First-principles data

BaCaTi2O6 (P4/mmm), on the lattice of BaCaHf2O6
functional: LAK
remark: doubtful
mean electron mass: 0.75 m_e

F4 Mn1 Pd1 (Cmmm), FM
functional: PBEsol
net moment: 0.50 μB/atom

C2 Ge2 Si3 Zr1 (P3m1), under 4 GPa
functional: r²SCAN+rVV10
density of states within about 0.2 eV of the Fermi level: 0.266 states/eV per atom

ordered GaTe0.5Se0.25S0.25 (P3m1)
functional: PBE+D3(BJ)
energy of formation: -0.44 eV/atom